DFT results

the (10-10) hexagonal Zr3Ti3SiAs2 surface [P-62m, no. 189] (17.9 Å slab) was studied in r2SCAN+SOC, where its calculated band gap equals 0.00 eV.

the (110) orthorhombic aluminium selenide surface [Imm2, no. 44] (10.9 Å slab) was studied in HSE03, where its calculated smallest direct gap equals 2.847 eV. Experimentally, bulk Al2Se3 (defect wurtzite, P63mc) has a band gap of 3.1 eV (300 K).

Within rVV10, a neutral Se vacancy (site 2 of 3) in TiSn3S5Se3 [P1] (24-atom cell, from the pure elements) is found to have a formation energy of 0.92 eV.

A neutral Ga vacancy (site 1 of 4) in InGa4N5 [Cm] (30-atom cell) was studied in r2SCAN, where its net spin moment of the cell equals 3 μB and its largest spin moment on one atom equals 0.627 μB.

Within HSE06, a (110)-oriented film of ordered SrMg0.5Zn0.5 (approximately 14 Å thick, indexed in the ordered unit cell, with Cd on the outermost Zn sites) is found to have a calculated band gap of 0.00 eV.

Substitutional Co on the Fe site in L21 MnFe2Si (sublattice concentration 1/16) was studied in PBEsol+DMFT, where its largest lasting moment of a d shell in the paramagnet equals 2.763 μB and its largest instantaneous moment of a d shell equals 3.086 μB.

Au6Mg5Cu3 [Amm2] was studied in r2SCAN, where its calculated band gap equals 0.00 eV.

Within HSE06, the (0001) rhombohedral Co3Al4 surface [R-3m, no. 166] (19.2 Å slab) (remark: doubtful: it includes the strain energy of another functional's geometry) is found to have a surface energy of 1.83 J/m2.